Compound & Symmetry & Case & Theory & Remark & Result \\
\hline
GaN & - & Sn_Ga–Fe_Ga pair, charge 0, spin 2, about Cs symmetry, nucleus: Ga with 4 N at 1.90 to 1.97 Å, 3.2 Å from the atom with the most spin, mean of 2 alike & HSE06 & the isotropic part lacks core polarization & isotropic ⁶⁹Ga hyperfine coupling a 6.19 MHz; axial ⁶⁹Ga hyperfine coupling b (A∥ = a + 2b) 0.56 MHz \\
Cl-covered Ru(10-10) at a coverage of 4.4 Cl atoms/nm², starting from the clean surface & - & reaction 1/2 Cl2(g) → Cl(surface), 0.92 nm² cell & r2SCAN+rVV10 & this method missed its lab check; its electronic state is in doubt; r2SCAN+rVV10's magnetism here may be an artefact & mean reaction energy (from zero up to this coverage) -2.85 eV; mean reaction energy (from 2.2 per nm² up to this coverage) -2.88 eV \\
aqueous conversion of [Ce(C4H5NO4)(H2O)6]⁺ (tricapped trigonal prismatic, doublet, ligand bound by 1 amine N and 2 carboxyl O) to [Ce(C4H6NO4)(OH)(H2O)6]⁺ (square antiprismatic, doublet, ligand bound by 1 carboxyl O, protonated at amine N) & - & balanced by liquid water; ligand, in any protonation state: L-aspartate & r2SCAN-D4/SMD//B3LYP-D4 with no outer waters & not checked against measurements; Ce's f orbital was held fixed, which can move it by several kJ/mol & standard Gibbs energy change at 25 °C 14.2 kJ/mol \\
the reaction HfH(NH2)Cl* → HfH(NH2)* + Cl* on Hf/N-terminated HfN(100) & - & - & optB88-vdW//rev-vdW-DF2 & the same calculation in rev-vdW-DF2 missed its lab check & activation barrier from the adsorbed reactant 0.69 eV \\
Si dangling bond back-bonded to three Si atoms near the HfO2/Si(001) interface & - & 0.6 Å into the Si from interface 1, the upper (001) face of Si against HfO2, total charge 0, reaction: Si• + HCl → Si-Cl + H & RPBE & one path at one site in one model; the bonds that change differ from those named; not checked against measurements & reaction energy from separated reactants to separated products 2.08 eV \\
F-terminated Si0.5Ge0.5(100)-(2×1) with one F per dimer atom & - & etch step H(g) → H (on the site's neighbour Ge), with the surface's Ge-Ge parted (the first reaction of H• near the Si-Ge back bond of (*Ge)(*GeF)(*Si)SiF), near the site: one Ge that starts bonded to Si at 2.39, Ge at 2.44, Ge at 2.44 and Ge at 2.45 Å, 1.22 nm² cell & RPBE//r2SCAN+rVV10 & not checked against measurements; one random arrangement of the alloy & reaction energy (from the separated reactants to the product) -1.00 eV \\
amorphous ternary oxide containing indium and gallium in a mole ratio of 1 to 1 & - & O atom (bonded to 1 In and 2 Ga; 2.76 Å from the defect) at an O vacancy holding two H (charge 0; as two H on metals; the missing O was bonded to 3 In and 1 Ga; nearest metals In at 1.9 Å, In at 2.1 Å, Ga at 2.4 Å, In at 2.5 Å and In at 3.9 Å) & HSE06 on r2SCAN geometries & such values missed their lab check; a learned potential made the glass & quadrupole coupling C_Q of ¹⁷O 4.55 MHz \\
cubic FeAl & Pm-3m & in tension along [110], other stresses relaxed & r2SCAN & a lower, probably false magnetic state was set aside; run without spin, though a magnetic state lies lower at the highest stress & stiffness of the softest long-wavelength acoustic wave (at 5% tensile strain) 56.1 GPa \\
gas-phase oxidative addition Rh(EtCp) + PH3 → RhH(EtCp)(PH2) & - & - & ωB97X-D3(BJ) & - & P-H distance (broken bond, in the product) 2.37 Å; P-H Mayer bond order (broken bond, in the product) 0.10; Rh-P distance (new bond in the product) 2.15 Å; Rh-P Mayer bond order (new bond in the product) 1.29; Rh-H distance (new bond in the product) 1.57 Å; Rh-H Mayer bond order (new bond in the product) 0.83 \\
interstitial Ag in amorphous Si4O5N2 & - & charge 0, mean over cells' lowest sites & r2SCAN+rVV10 on r2SCAN geometries & not checked against measurements; a learned potential made the glass; charge or spin leaves the guest in some cells & solution energy (against bulk Ag) 1.62 eV; solution energy (against a free Ag atom) -1.55 eV \\
4H-SiC & P63mc & interstitial Mo, 4H polytype, charge +3, spin 3/2, about C3v symmetry & HSE06 & the ground state is unsure & net spin on all the C atoms 1.10 electrons; net spin on all the Mo atoms 1.54 electrons; net spin on all the Si atoms 0.35 electrons \\
first activated complex in the acid hydrolysis with H3O⁺ of the Si-N bond of silicon nitride cluster SiF3-N(SiH3)2 in water & - & no further explicit waters, etchant at 1 mol/L, associative path; at this point: Si-O forms & ωB97M-V/SMD//B3LYP-D4 & - & Si-N Wiberg bond order (bond to the leaving group) 0.65; intrinsic atomic orbital charge on the central Si 2.10 e; intrinsic atomic orbital charge on the leaving N -1.13 e; Si-O Wiberg bond order (forming bond) 0.07 \\
AlN & - & Y_Al–Mg_Al pair, charge 0, spin 1/2, about Cs symmetry, nucleus: Y with 5 N at 2.14 to 2.81 Å, part of the defect, 2.17 Å from the atom with the most spin & PBEsol on HSE06 geometries & - & net spin on the atom (in its Voronoi cell) 0.042 electrons \\
splitting of surface-bound SiH2I2 into surface-bound SiHI2 and H on the Co/Si-terminated (100) face of CoSi already carrying 4.3 PF3 adsorbates per square nanometer & - & 1.17 nm² cell & harmonic transition-state theory on RPBE//rev-vdW-DF2 & - & log10 of the backward rate constant in s⁻¹ (300 °C, per site at unit coverages) 10.1; log10 of the reaction probability per collision from the gas (300 °C, if the layer doesn't block it) -17.0 \\
gaseous BeBr2 & - & name: beryllium dibromide & G0W0@ωB97X-D3(BJ)//ωB97X-D3(BJ) & - & binding energy of occupied level 1 (counted from the highest, with levels of like energy grouped) 11.3 eV \\
interstitial Ru in amorphous CaMgSi2O6 & - & charge 0, mean over cells & DD-PBE0 on r2SCAN geometries & not checked against measurements; a learned potential made the glass & barrier to migrate 10 Å from its lowest site 2.47 eV \\
h-BN & P63/mmc & Al on B's site next to C on B's site, at the measured lattice, charge +1, atom: N with 1 C at 1.33 Å, 1 B at 1.46 Å and 1 Al at 1.80 Å, 1.3 Å from the defect & PBEsol ΔSCF on r2SCAN geometries & such values missed their lab check & core-level N 1s binding-energy shift (relative to the perfect crystal) 1.32 eV \\
a CuInP2S6-type monolayer of CuAlP2Se6 & - & relaxed from a polar start, dipole pointing up & LDA & not checked against measurements; another form is lower than the polar one & computed band gap 1.45 eV \\
Pd5 adsorbed on clean wurtzite ZnO(10-10) & - & lowest form found, unreacted with the surface & PBEsol & the same calculation in r2SCAN+rVV10 missed its lab check & binding energy per atom against isolated adatoms (positive if bound) 0.98 eV; energy to detach one atom as an isolated adatom 1.41 eV; energy per atom relative to the bulk metal 1.39 eV; binding energy per atom against free atoms (positive if bound) 3.05 eV; energy to split into adsorbed clusters of 3 and 2 atoms 2.16 eV \\
solution equilibrium [TiO(OH)4]^2- + C3H6O3 <=> [TiO(C3H4O3)(OH)2]^2- + 2 H2O with water as the solvent & - & ligand, in any protonation state: L-lactate & ωB97M-V/SMD//B3LYP-D4 with no outer waters & not checked against measurements, and ωB97M-V/SMD's mean absolute error on binding constants is 9.3 log units & log10 of the equilibrium constant at 25 °C 15.3; standard Gibbs energy of reaction at 25 °C -87.4 kJ/mol \\
ZrS2 & P-3m1 & (10-10) surface, 1T polytype, 15.9 Å slab, with a stepped cut in a cell of 3.68 × 11.71 Å, for the S atom 2.24 Å below the outermost atom & r2SCAN+rVV10 & - & Bader charge -1.07 e; shortest S-Zr distance 2.593 Å \\
hexagonal TaB2 & P6/mmm & diffusion of interstitial O, at the highest saddle for diffusion in three dimensions, O next to 2 B and 3 Ta & r2SCAN & the real crystal is probably full of vacancies, unlike this ideal one & Bader charge of O -1.30 e; Bader volume of O 7.5 Å³ \\
near-interfacial V_O (F added) in Si4O5N2/Si(001) & - & 4.7 Å into the amorphous Si4O5N2 from interface 1 & HSE06 & one site in one model; its depth differs with its charge; this method missed its lab check & transition level above valence band of Si (+1/0) 0.63 eV \\
the reaction Mo(C6H6)2* → Mo(cyclo[CCHCHCHCHCH])(C6H6)* + H* on Si-terminated tetragonal MoSi2(112) precovered with 4.8 H per nm² & - & 1.65 nm² cell & harmonic transition-state theory on optB88-vdW//rev-vdW-DF2 & the same calculation in rev-vdW-DF2 missed its lab check on clean surfaces' barriers; the surface itself rearranges; may be too fast, as any rise to the separated fragments isn't counted & log10 of the forward rate constant in s⁻¹ (200 °C) -0.1; log10 of the forward rate constant in s⁻¹ (300 °C) 2.1; log10 of the forward rate constant in s⁻¹ (400 °C) 3.6 \\
Si & - & Ni_i–Se_Si pair, net spin 1 μB at charge +1 and 0 μB at charge 0 & r2SCAN & such values missed their lab check & relaxation energy (charge +1, from the geometry of charge 0) 0.04 eV; Huang Rhys factor (charge +1, from the geometry of charge 0) 2.2; effective phonon energy (charge +1, along the +1/0 configuration coordinate) 17 meV; relaxation energy (charge 0, from the geometry of charge +1) 0.03 eV; Huang Rhys factor (charge 0, from the geometry of charge +1) 2.2; effective phonon energy (charge 0, along the +1/0 configuration coordinate) 14 meV \\
2H-WS2 (P63/mmc) doped on the S site to I/(I + S) = 6.25% (2.3×10²¹ cm⁻³) & - & bulk layered crystal, periodic array of neutral dopants, at the undoped r2SCAN+rVV10 lattice, no spin-orbit coupling & r2SCAN on r2SCAN+rVV10 geometries & not checked against measurements & energy of the conduction valley at 0.25 of the way from K to H relative to the band edge (undoped host) 0.168 eV; change on doping in the energy of the conduction valley at 0.25 of the way from K to H relative to the band edge 0.314 eV \\
ordered Hf0.5Zr0.5O2 & Pc & W_Hf–Ga_Hf pair, polar orthorhombic phase, Hf and Zr in alternate (001) planes, charge -1, spin 1, about C1 symmetry, nucleus: O with 1 W at 1.99 Å and 2 Zr at 2.03 to 2.14 Å, 1.99 Å from the atom with the most spin & r2SCAN on HSE06 geometries & - & quadrupole coupling eQVzz/h of ¹⁷O -2.44 MHz; net spin on the atom (in its Voronoi cell) 0.070 electrons \\
amorphous In-Ga-Zn oxide (In:Ga:Zn = 1:4:1) & - & Zn atom (bonded to 4 O; 3.06 Å from the defect) at interstitial H (charge +1; as a hydroxyl; nearest metals Ga at 2.4 Å, Ga at 2.4 Å, Zn at 2.4 Å, Ga at 2.8 Å and Zn at 3.1 Å) & HSE06 on r2SCAN geometries & such values missed their lab check; a learned potential made the glass & quadrupole coupling C_Q of ⁶⁷Zn 18.3 MHz \\
Ti2AlC & P63/mmc & Mg migration by the vacancy mechanism, on Al's site, paired with a vacancy of Al & PBEsol on r2SCAN geometries & not checked against measurements; activation energies built on it missed their lab check & migration barrier (within the (001) plane) 0.84 eV; top of the highest hop in which the guest moves (above the lowest guest-vacancy pair) 0.75 eV \\
W substituted for Al at the (211) twin boundary of θ-phase CuAl2 & - & one solute atom per 0.74 nm² & RPBE & not checked against measurements & segregation energy from a substitutional site in bulk CuAl2 (negative if bound) (most stable site) -0.76 eV \\
a regular C-C bond with added N near the interface of SiO2 on the polar faces of 4H-SiC (model 4) & - & 1.1 Å into the 4H-SiC from interface 1, the Si face, (0001), of 4H-SiC against SiO2 & HISS & one site in one model; the defect moves or rebonds away from this site; the passivant doesn't stay bonded at the defect; includes a wider rearrangement of the stack; not checked against measurements & binding energy (positive if bound) relative to a free N atom (charge +1 before and after) 6.09 eV; binding energy (positive if bound) relative to a free N atom (Fermi level at the VBM of 4H-SiC) 4.87 eV \\
gas-phase reaction MoOF4 + (CH3)2NNH2 → MoO(CH3N(CH3)NH)F3 + HF & - & - & PBE0-D3(BJ)//ωB97X-D3(BJ) & the same calculation in ωB97M-V missed its lab check on activation energies & activation enthalpy at 298 K (from separated reactants, singlet path) -31.2 kJ/mol \\